Formula  Space group  Method  Remark  Heat of formation [eV per atom]
TlBiS2  R-3m, no. 166  DFT-HSE06  -  -0.41
PbFeO(BO3)  Pnma, no. 62  revPBE+D3  D3 may have made this false  -1.59